* C substituting for Si at the coincidence interface of C54 TiSi2(001) with Si-terminated 3C-SiC(111), one solute atom per 0.59 nm², matched at 3:7 surface cells, rotated by 10.7°, SiC strained by 1.6% and 1%, with a the shortest axis and c the longest: GGA-PBEsol (remark: not checked against measurements; an idealized interface, with no sites tried inside the SiC; the solute relaxes over 1 Å off that site) segregation energy from its most stable form, off the lattice sites beside an empty Si site, in bulk TiSi2 (negative if bound) (most stable site) -2.34 eV